Simulation summary

Fe2P-type Pt2Ge; r2SCAN meta-GGA; absorptive part of the interband relative permittivity at 0.5 eV: 9.6; absorptive part of the interband relative permittivity at 0.75 eV: 4.6; absorptive part of the interband relative permittivity at 1 eV: 14; absorptive part of the interband relative permittivity at 1.25 eV: 22; absorptive part of the interband relative permittivity at 1.5 eV: 26; absorptive part of the interband relative permittivity at 2 eV: 30
EuAuP (P63/mmc, #194); r2SCAN meta-GGA; absorptive part of the interband relative permittivity at 0.5 eV: 32; absorptive part of the interband relative permittivity at 0.75 eV: 23; absorptive part of the interband relative permittivity at 1 eV: 14; absorptive part of the interband relative permittivity at 1.25 eV: 7.7; absorptive part of the interband relative permittivity at 1.5 eV: 7.4; absorptive part of the interband relative permittivity at 2 eV: 11
HfNb5C4 (C2/m, #12); r2SCAN meta-GGA; absorptive part of the interband relative permittivity at 3 eV: 15; absorptive part of the interband relative permittivity at 5 eV: 11
Zr2Rh3Cu4 (C2/m, #12); r2SCAN meta-GGA; absorptive part of the interband relative permittivity at 0.5 eV: 59; absorptive part of the interband relative permittivity at 0.75 eV: 39; absorptive part of the interband relative permittivity at 1 eV: 38; absorptive part of the interband relative permittivity at 1.25 eV: 35; absorptive part of the interband relative permittivity at 1.5 eV: 24; absorptive part of the interband relative permittivity at 2 eV: 22